{"formula": "tetragonal BeCu₂PbTe₄", "sg": "I4̄", "xc": "PET-MAD-S 1.6 (machine-learned potential)", "bulk modulus [GPa]": 46}
{"formula": "orthorhombic ZrSSe", "sg": "Pmn2₁", "xc": "rVV10", "bulk modulus [GPa]": 35}
{"formula": "Nb4Mo3Ir2", "sg": "P-3m1", "xc": "PET-OMat-S (machine-learned potential)", "bulk modulus [GPa]": 229}
{"formula": "orthorhombic VSe", "sg": "Cmcm", "xc": "MACE-MPA-0 (machine-learned potential)", "remark": "doubtful", "bulk modulus [GPa]": 79}
{"formula": "BaSbO3", "sg": "Pm-3m", "case": "at 2 GPa", "xc": "r2SCAN", "bulk modulus [GPa]": 153}
{"formula": "tetragonal Hg₄S₃Se", "sg": "P4̄m2", "xc": "PBEsol", "bulk modulus [GPa]": 58}
{"formula": "tetragonal PdNi₂Zn", "sg": "P4/mmm", "case": "at the lattice parameters of PdNi₂Al", "xc": "PET-OMat-S (machine-learned potential)", "bulk modulus [GPa]": 169}
{"formula": "trigonal MgIn₂S₃", "sg": "P3̄m1", "case": "at the lattice parameters of MgY₂S₃", "xc": "PET-OMat-S (machine-learned potential)", "bulk modulus [GPa]": 75}